With PET-OMat-S (machine-learned potential), we obtain for TaNbMn (Imma, orthorhombic) (lattice fixed to that of TaVMn) (remark: without LO-TO splitting) a top zone-centre optical mode of 462 cm⁻¹. Calculations on AuIn2AsTe2 (I-4m2, tetragonal) with LDA+SOC (remark: without LO-TO splitting) yield a top zone-centre optical mode of 207 cm⁻¹. Calculations on Si5C2Ge3 (R3m) with DFT-r2SCAN (remark: without LO-TO splitting) yield a top zone-centre optical mode of 745 cm⁻¹. Calculations on Zr2Cu2Ag2InAl (P-4m2, tetragonal) with DFT-PBEsol (remark: without LO-TO splitting) yield a top zone-centre optical mode of 250 cm⁻¹. Calculations on Zr4AgAl3 (I4/mmm, tetragonal) with DFT-PBEsol (remark: without LO-TO splitting) yield a top zone-centre optical mode of 318 cm⁻¹. With SevenNet-l3i5 (machine-learned potential), we obtain for Zr2N2O (I4/mmm, tetragonal) (remark: without LO-TO splitting) a top zone-centre optical mode of 727 cm⁻¹. Calculations on L10 NiFe with HSE03 (remark: doubtful: it relaxed to a cell whose proportions differ from the given one's by over 8%; without LO-TO splitting) yield a top zone-centre optical mode of 257 cm⁻¹. Calculations on NaAlS2 (I-4m2, tetragonal) with DFT-PBEsol (remark: without LO-TO splitting) yield a top zone-centre optical mode of 507 cm⁻¹. With SOGGA, we obtain for Na2ScO6Cl (R-3) (remark: without LO-TO splitting) a top zone-centre optical mode of 766 cm⁻¹. Calculations on Li2Ca2SbBi (P-6m2) with SevenNet-l3i5 (machine-learned potential) (remark: without LO-TO splitting) yield a top zone-centre optical mode of 333 cm⁻¹. Calculations on LuScNb2O8 (Cm) (on the lattice of LuAlNb2O8) with DFT-r2SCAN (remark: without LO-TO splitting) yield a top zone-centre optical mode of 934 cm⁻¹. Calculations on IrRhPt10 (I4/mmm) (-1.5% biaxial strain in the (001) plane) with DFT-r2SCAN (remark: without LO-TO splitting) yield a top zone-centre optical mode of 208 cm⁻¹.